Computed values

Cs2Co2O5 (C2/m) was studied in r2SCAN+U, where its density equals 4.97 g/cm³. KNaMn2O4 (P2_1/m) was studied in r2SCAN+U+rVV10, where its density equals 3.96 g/cm³. Within r2SCAN+rVV10, boron arsenate (I-42m) is found to have a density of 4.20 g/cm³, an energy above competing phases of 184 meV/atom and a cohesive energy of 5.14 eV/atom. When BAsO4 (I-4) is measured, the density is 3.64 g/cm³. Rb2SnTeO6 (P-31c) was studied in r²SCAN, where its density equals 5.11 g/cm³ and its cohesive energy equals 4.03 eV/atom. manganese(II) chloride (Pn-3m) was studied in r2SCAN+U+rVV10, where its density equals 2.61 g/cm³ and its energy above competing phases equals 186 meV/atom. Experiment gives MnCl2 (hexagonal, R-3m) a density of 2.98 g/cm³ (298 K). Within r2SCAN+U+rVV10, Cs2MnBr2Cl4 (I4/mmm) is found to have a density of 3.83 g/cm³ and an energy above competing phases of 41 meV/atom. ScCoNi4 (F-43m) was studied in r²SCAN, where its density equals 7.63 g/cm³, its cohesive energy equals 4.77 eV/atom and its states at Fermi level equals 0.782 per eV per atom. Within r2SCAN+U, Lu2Mn2O5 (Cmcm) is found to have a density of 8.21 g/cm³. (SO2)(SOF2) (P1) was studied in r2SCAN+D4, where its density equals 2.07 g/cm³. Within r²SCAN, potassium vanadium trifluoride (P6_3/mmc) is found to have a density of 3.10 g/cm³ and a cohesive energy of 4.59 eV/atom. Within GGA-PBE, EuBeH4 (Cmcm) is found to have a density of 4.20 g/cm³, an energy above competing phases of -43 meV/atom, a cohesive energy of 2.82 eV/atom and a states at Fermi level of 0.15 per eV per atom. Within r²SCAN, CeYAs (I4/mmm) is found to have a density of 6.97 g/cm³, an energy above competing phases of 20 meV/atom, a cohesive energy of 4.85 eV/atom and a states at Fermi level of 0.97 per eV per atom. Within r2SCAN+rVV10, ytterbium oxychloride (P4/nmm) is found to have a density of 7.75 g/cm³, an energy above competing phases of 37 meV/atom and a cohesive energy of 5.25 eV/atom. Ti2NbPb (P4_2/mmc) was studied in r²SCAN, where its density equals 8.71 g/cm³, its cohesive energy equals 4.73 eV/atom and its states at Fermi level equals 1.05 per eV per atom. Ca2NiCoN2 (P4_2/mnm) was studied in r²SCAN, where its density equals 4.25 g/cm³, its energy above competing phases equals 9 meV/atom, its cohesive energy equals 4.58 eV/atom and its states at Fermi level equals 0.23 per eV per atom. La4Nb2N7 (P4/mmm) was studied in r²SCAN, where its density equals 6.72 g/cm³, its energy above competing phases equals 33 meV/atom, its cohesive energy equals 6.30 eV/atom and its states at Fermi level equals 0.14 per eV per atom. Within r2SCAN+rVV10, 3R-zinc indium sulfide is found to have a density of 4.42 g/cm³, an energy above competing phases of 79 meV/atom and a cohesive energy of 3.51 eV/atom. In experiments on it, the density is 4.42 g/cm³ ((III)a layered polytype). antiperovskite Fe3SnC (Pm-3m) was studied in r²SCAN, where its density equals 8.17 g/cm³, its energy above competing phases equals 171 meV/atom, its cohesive energy equals 4.80 eV/atom and its states at Fermi level equals 0.42 per eV per atom. Within GGA-PBE, ThCr2Si2-type TlCo2S2 is found to have a density of 7.04 g/cm³, an energy above competing phases of 61 meV/atom, a cohesive energy of 3.99 eV/atom and a states at Fermi level of 0.61 per eV per atom. Within rev-vdW-DF2, phosphorus tetroxide (C2/c) is found to have a density of 2.54 g/cm³. When P4O8 (phase not stated) is measured, the density is 2.54 g/cm³ (single crystal, 296 K). Within r²SCAN, PaPtGa (F-43m) is found to have a density of 12.14 g/cm³, an energy above competing phases of 107 meV/atom, a cohesive energy of 5.78 eV/atom and a states at Fermi level of 0.27 per eV per atom. Within r²SCAN, BaSm2PtO5 (P4/mbm) is found to have a density of 8.94 g/cm³ and an energy above competing phases of -32 meV/atom. NiFe2F6 (P4_2/mnm) was studied in r2SCAN+U, where its density equals 4.42 g/cm³ and its energy above competing phases equals 4 meV/atom. YHCl2 (P63/mmc) was studied in rev-vdW-DF2, where its density equals 3.42 g/cm³ and its energy above competing phases equals -50 meV/atom. Within r2SCAN+rVV10, KVWBr6 (P312) is found to have a density of 4.48 g/cm³ and a cohesive energy of 3.61 eV/atom. LaNi2Ge2 (I4/mmm) was studied in GGA-PBEsol, where its density equals 7.90 g/cm³ and its states at Fermi level equals 0.84 per eV per atom. Within r²SCAN, Rb2NiMn2O6 (C2/m) is found to have a density of 4.98 g/cm³ and a cohesive energy of 4.51 eV/atom. Within r2SCAN+rVV10, KTiCl3 (P6_3/mmc) is found to have a density of 2.61 g/cm³, an energy above competing phases of 1 meV/atom and a cohesive energy of 4.00 eV/atom. Zr2I3Br (P2_1/m) was studied in r2SCAN+rVV10, where its density equals 5.82 g/cm³, its energy above competing phases equals 21 meV/atom and its cohesive energy equals 4.11 eV/atom. Within rev-vdW-DF2, lead(II) oxide (Cmcm) is found to have a density of 7.84 g/cm³ and an energy above competing phases of 30 meV/atom. Measurements on PbO (litharge (tetragonal), P4/nmm) find a density of 9.3 g/cm³. Rb4Fe3Cl12 (R-3m) was studied in r2SCAN+U+rVV10, where its density equals 3.25 g/cm³ and its energy above competing phases equals 15 meV/atom. Within r²SCAN, SbAs2 (P-3m1) is found to have a density of 5.95 g/cm³, a cohesive energy of 2.68 eV/atom and a states at Fermi level of 0.111 per eV per atom.